Task: estimate the DFT (r2SCAN) result for Y3AsP2 in I4/mmm.
Answer: field gradient Vzz (As) 0.86 ×10²¹ V/m², field gradient's asymmetry (As) 0.00, quadrupole coupling size (As) 6.46 MHz, highest NQR line (As) 3.23 MHz, field gradient Vzz (P) -0.23 ×10²¹ V/m² and field gradient's asymmetry (P) 0.00

Q: What does r²SCAN+rVV10 give for HgC2NH8Br3 in P21/m?
A: The field gradient Vzz (N) is 1.12 ×10²¹ V/m², the field gradient's asymmetry (N) is 0.19, the quadrupole coupling size (N) is 0.552 MHz and the highest NQR line (N) is 0.440 MHz.

Q: What does DFT (r2SCAN) give for Ni2FeS4 in Imma?
A: The field gradient Vzz (Fe) is -7.52 ×10²¹ V/m² and the field gradient's asymmetry (Fe) is 0.17.

Q: What does r²SCAN+U give for RhMnGeO6 in P4_2nm, tetragonal?
A: The field gradient Vzz (Ge) is -2.24 ×10²¹ V/m², the field gradient's asymmetry (Ge) is 0.91, the quadrupole coupling size (Ge) is 10.6 MHz and the highest NQR line (Ge) is 1.65 MHz.

Q: What does DFT (r2SCAN) give for TaTiP2 in P-3m1, trigonal?
A: The field gradient Vzz (Ti) is -3.44 ×10²¹ V/m², the field gradient's asymmetry (Ti) is 0.00, the quadrupole coupling size (Ti) is 20.6 MHz, the highest NQR line (Ti) is 4.41 MHz, the field gradient Vzz (Ta) is -19.8 ×10²¹ V/m² and the field gradient's asymmetry (Ta) is 0.00.

Q: What does DFT (r2SCAN) give for Au4KRb2Cs in R-3m, rhombohedral?
A: The field gradient Vzz (Cs) is -0.26 ×10²¹ V/m², the field gradient's asymmetry (Cs) is 0.00, the quadrupole coupling size (Cs) is 0.022 MHz, the highest NQR line (Cs) is 0.005 MHz, the field gradient Vzz (Rb) is 0.32 ×10²¹ V/m² and the field gradient's asymmetry (Rb) is 0.00.

Task: estimate the DFT (r2SCAN) result for Sr3Ni6Si2P4 in Immm.
Answer: field gradient Vzz (Si) 0.80 ×10²¹ V/m², field gradient's asymmetry (Si) 0.96, field gradient Vzz (P) 2.74 ×10²¹ V/m² and field gradient's asymmetry (P) 0.04

Task: estimate the r²SCAN+rVV10 result for Bi3Ni in P2_1/m, monoclinic.
Answer: field gradient Vzz (Ni) 1.00 ×10²¹ V/m², field gradient's asymmetry (Ni) 0.56, quadrupole coupling size (Ni) 3.92 MHz and highest NQR line (Ni) 2.06 MHz

Task: estimate the r²SCAN+U result for Mn2MgF6 in P4_2/mnm, tetragonal.
Answer: field gradient Vzz (Mg) 0.65 ×10²¹ V/m², field gradient's asymmetry (Mg) 0.38, quadrupole coupling size (Mg) 3.15 MHz, highest NQR line (Mg) 0.920 MHz, field gradient Vzz (Mn) 2.60 ×10²¹ V/m² and field gradient's asymmetry (Mn) 0.02

Task: estimate the DFT (r2SCAN) result for Rb3KSe2O6 in P-3m1, trigonal.
Answer: field gradient Vzz (O) 13.5 ×10²¹ V/m², field gradient's asymmetry (O) 0.10, quadrupole coupling size (O) 8.33 MHz and highest NQR line (O) 2.49 MHz

Task: estimate the DFT (r2SCAN) result for In2RhNiLa6 in P-1, triclinic.
Answer: field gradient Vzz (In) -3.06 ×10²¹ V/m², field gradient's asymmetry (In) 0.38, quadrupole coupling size (In) 57.1 MHz and highest NQR line (In) 9.40 MHz

Task: estimate the DFT (r2SCAN) result for Y2NiAuGa4 in Amm2.
Answer: field gradient Vzz (Ni) 3.26 ×10²¹ V/m², field gradient's asymmetry (Ni) 0.94, quadrupole coupling size (Ni) 12.8 MHz and highest NQR line (Ni) 7.26 MHz